Computed values

Crystal & Space group & System & Method & Remark & Result \\
\hline
Hf$_2$Sn & Cmmm & - & SevenNet-0 (machine-learned potential) & - & wavenumber of the lowest-lying optical phonon at the Brillouin zone centre (negative if imaginary) 55.40 cm-1 \\
AgInS$_2$ & P$\bar{4}$m2 & - & r²SCAN & - & wavenumber of the lowest-lying optical phonon at the Brillouin zone centre (negative if imaginary) 38.95 cm-1; mean phonon thermal conductivity κ$_{ph}$ at a temperature of 300 K 1.588 W m⁻¹ K⁻¹; lattice thermal conductivity κ$_⊥$ (normal to c) at room temperature 1.882 W m⁻¹ K⁻¹; c-axis lattice thermal conductivity at room temperature 1.000 W m⁻¹ K⁻¹; κ$_l$,avg (300 K, no isotope scattering) 1.595 W m⁻¹ K⁻¹ \\
H$_2$IK & Pmmn & - & BEEF-vdW & doubtful: it relaxed to a cell whose proportions differ from the given one's by over 8% & wavenumber of the lowest-lying optical phonon at the Brillouin zone centre (negative if imaginary) -155.2 cm-1 \\
SnGe & P3m1 & - & GGA-PBEsol & - & wavenumber of the lowest-lying optical phonon at the Brillouin zone centre (negative if imaginary) 33.74 cm-1 \\
AlAuCs$_2$H$_6$ & Cm & using the Cs$_2$AuGaH$_6$ cell parameters & PET-OMat-S (machine-learned potential) & doubtful: it relaxed to a cell whose proportions differ from the given one's by over 8% & wavenumber of the lowest-lying optical phonon at the Brillouin zone centre (negative if imaginary) 30.78 cm-1 \\
AlBiO$_6$Zn$_2$ & R3 & - & r²SCAN & - & wavenumber of the lowest-lying optical phonon at the Brillouin zone centre (negative if imaginary) 124.1 cm-1; relative permittivity ε$_r$ (electronic contribution, averaged over directions) 4.907; orientationally averaged refractive index in the long-wavelength limit 2.215 \\
MnFe2 & Cmcm & +1.2% biaxial strain in the (100) plane & GGA-PBEsol & - & wavenumber of the lowest-lying optical phonon at the Brillouin zone centre (negative if imaginary) 166.1 cm-1 \\
FInLi$_2$O$_2$ & P$\bar{3}$m1 & - & GGA-PBEsol & - & wavenumber of the lowest-lying optical phonon at the Brillouin zone centre (negative if imaginary) 104.8 cm-1; relative permittivity ε$_r$ (electronic contribution, averaged over directions) 3.374; orientationally averaged refractive index in the long-wavelength limit 1.837 \\
Ga$_2$InN$_3$Zr$_6$ & C2/m & using the Zr$_6$AlGa$_2$N$_3$ cell parameters & GGA-PBEsol & - & wavenumber of the lowest-lying optical phonon at the Brillouin zone centre (negative if imaginary) 88.51 cm-1 \\
CoCuP & P4/nmm & - & PET-OMat-S (machine-learned potential) & - & wavenumber of the lowest-lying optical phonon at the Brillouin zone centre (negative if imaginary) 70.26 cm-1 \\
KYPo2 & P63/mmc & - & vdW-DF-C09 & - & wavenumber of the lowest-lying optical phonon at the Brillouin zone centre (negative if imaginary) 26.99 cm-1 \\
KSrTi2O6 & P4/mmm & - & HSE & - & wavenumber of the lowest-lying optical phonon at the Brillouin zone centre (negative if imaginary) -90.11 cm-1 \\
Ag2CuSnS4 & I-4 & - & GGA-PBEsol & - & wavenumber of the lowest-lying optical phonon at the Brillouin zone centre (negative if imaginary) 45.69 cm-1; 300 K lattice-scattering resistivity in the basal plane 47.05 μΩ cm; ρ$_c$ (phonon-limited, 300 K) 48.12 μΩ cm; λ$_e$-ph 0.304; electron mean free path at room temperature 5.677 nm \\
SrIr2As2 & I4/mmm & - & GGA-PBEsol & - & wavenumber of the lowest-lying optical phonon at the Brillouin zone centre (negative if imaginary) 89.50 cm-1 \\
Re$_3$Ru$_5$ & P$\bar{6}$m2 & - & PET-OMAD-S (machine-learned potential) & - & wavenumber of the lowest-lying optical phonon at the Brillouin zone centre (negative if imaginary) 55.00 cm-1 \\
ScSe$_2$Y & R3m & - & GGA-PBEsol & - & wavenumber of the lowest-lying optical phonon at the Brillouin zone centre (negative if imaginary) 146.6 cm-1 \\
AuHf$_4$Ir & P4/mmm & - & PET-OMat-S (machine-learned potential) & - & wavenumber of the lowest-lying optical phonon at the Brillouin zone centre (negative if imaginary) 61.39 cm-1 \\
Mg$_3$STe$_3$Zn & R3m & - & HSE & - & wavenumber of the lowest-lying optical phonon at the Brillouin zone centre (negative if imaginary) 61.45 cm-1 \\
AsBaSb & P2$_1$/m & - & SevenNet-0 (machine-learned potential) & - & wavenumber of the lowest-lying optical phonon at the Brillouin zone centre (negative if imaginary) 36.46 cm-1 \\
ordered MgSe$_{0.25}$Te$_{0.75}$ & I$\bar{4}$2m & (001) in-plane biaxial strain of -1.6% & GGA-PBEsol & - & wavenumber of the lowest-lying optical phonon at the Brillouin zone centre (negative if imaginary) 51.67 cm-1; relative permittivity ε$_r$ (electronic contribution, averaged over directions) 5.446; orientationally averaged refractive index in the long-wavelength limit 2.334; double refraction (n$_e$ − n$_o$) 0.014 \\
BiO$_2$Y$_2$ & I4/mmm & (100)-plane biaxial strain: +2.4%, cell clamped out of plane & SevenNet-l3i5 (machine-learned potential) & - & wavenumber of the lowest-lying optical phonon at the Brillouin zone centre (negative if imaginary) 48.53 cm-1 \\
GeSb$_2$Se$_2$Te$_2$ & R$\bar{3}$m & (10$\bar{1}$0) in-plane biaxial strain of +1% & GGA-PBEsol & - & wavenumber of the lowest-lying optical phonon at the Brillouin zone centre (negative if imaginary) 25.77 cm-1 \\
B$_2$CoMo$_2$ & Immm & (001) in-plane biaxial strain of +1% & r²SCAN & - & wavenumber of the lowest-lying optical phonon at the Brillouin zone centre (negative if imaginary) 212.7 cm-1 \\
Li2GaBO4 & I-4 & - & r²SCAN & - & wavenumber of the lowest-lying optical phonon at the Brillouin zone centre (negative if imaginary) 262.1 cm-1; relative permittivity ε$_r$ (electronic contribution, averaged over directions) 2.981; orientationally averaged refractive index in the long-wavelength limit 1.726; double refraction (n$_e$ − n$_o$) 0.043 \\
As$_4$Be$_2$SiSn & I$\bar{4}$ & (110)-plane biaxial strain: +1.6%, cell clamped out of plane & PET-OMat-S (machine-learned potential) & - & wavenumber of the lowest-lying optical phonon at the Brillouin zone centre (negative if imaginary) 94.13 cm-1 \\
ordered CdSe$_{0.2}$Te$_{0.8}$ & R3m & (0001) in-plane biaxial strain of -2% & HSE & - & wavenumber of the lowest-lying optical phonon at the Brillouin zone centre (negative if imaginary) 21.72 cm-1 \\
ordered Mg$_{0.25}$Cd$_{0.75}$Te & R3m & - & r²SCAN & - & wavenumber of the lowest-lying optical phonon at the Brillouin zone centre (negative if imaginary) 24.32 cm-1; relative permittivity ε$_r$ (electronic contribution, averaged over directions) 6.757; orientationally averaged refractive index in the long-wavelength limit 2.599 \\
CaCs$_2$F$_2$H$_2$ & I4/mmm & P = 1 GPa & PET-MAD-S 1.6+D3(BJ) (machine-learned potential) & - & wavenumber of the lowest-lying optical phonon at the Brillouin zone centre (negative if imaginary) 56.46 cm-1 \\
Ta2ZrWC2 & P3m1 & - & MACE-MPA-0 (machine-learned potential) & - & wavenumber of the lowest-lying optical phonon at the Brillouin zone centre (negative if imaginary) 46.54 cm-1 \\
CuMnPd$_2$ & Fm$\bar{3}$m & - & GGA-PBEsol & - & wavenumber of the lowest-lying optical phonon at the Brillouin zone centre (negative if imaginary) 159.1 cm-1 \\
D03 AlCu$_3$ & - & uniaxial [111] strain of -1.5% & HSE & - & wavenumber of the lowest-lying optical phonon at the Brillouin zone centre (negative if imaginary) 152.7 cm-1 \\
CoNaO$_2$ & P4/nmm & - & GGA-PBEsol & not the ground state; doubtful: two programs disagree under PBEsol & wavenumber of the lowest-lying optical phonon at the Brillouin zone centre (negative if imaginary) -168.3 cm-1 \\